DFT results

Within PBE0-D3(BJ) on r2SCAN+rVV10 geometries, one CO2 molecule in bond-switching model of amorphous SiO<sub>2</sub> at normal density (single-cell bottleneck, ring: 8 Si + 8 O, centre to nearest atom of unperturbed glass: 2.42 Å, shortest contact: O–O 2.63 Å) (remark: not checked against measurements; the glass is a bond-switching model) is found to have a permeation activation energy E<sub>P</sub> (maximum along the most favorable pathway through the glass, measured from the free gas) of 0.20 eV and a migration barrier from the lowest-energy site to the highest saddle point on the most favorable path through the glass of 0.68 eV.
One Ne atom in porous OSG (SiCOH) with CH3/Si = 2/3 (Si<sub>27</sub>C<sub>18</sub>O<sub>45</sub>H<sub>54</sub> cell) (at the bottleneck of one simulation cell, centered 2.89 Å from the nearest atom of the unperturbed glass, shortest guest–host contact Ne···O 2.94 Å) was studied in PBE0-D3(BJ) on r2SCAN+rVV10 geometries (remark: not checked against measurements; the glass is a bond-switching model; a lower path may be missing), where its permeation activation energy E<sub>P</sub> (maximum along the most favorable pathway through the glass, measured from the free gas) equals -0.05 eV and its migration barrier from the lowest-energy site to the highest saddle point on the most favorable path through the glass equals 0.02 eV.